| Formula | Space group | System | Method | Result |
|---|---|---|---|---|
| CsVCl6 | F-43m | - | DFT (LDA) | calculated minimum direct band gap 0.972 eV |
| CaCu<sub>4</sub>Zn<sub>2</sub> intermetallic | I4/mmm | (101) facet, 3.9 Å thick film | r²SCAN+D4 | electron work function 4.35 eV |
| Sc<sub>3</sub>SiC | Pm-3m | germanium atom occupying a silicon lattice site, on 1 of 8 sublattice sites | DFT-PBEsol | density of states N(E) averaged over approximately E<sub>F</sub> ± 0.4 eV 0.428 states/eV per atom |
| CrAl<sub>3</sub> intermetallic | P6<sub>3</sub>/mmc | (0001) facet, 9.1 Å thick film | TM | density of states N(E) averaged over approximately E<sub>F</sub> ± 0.2 eV 0.570 states/eV per atom; spin polarisation near the Fermi level 1.49 %; maximum spin magnetic moment on a single atom 2.464 Bohr magnetons |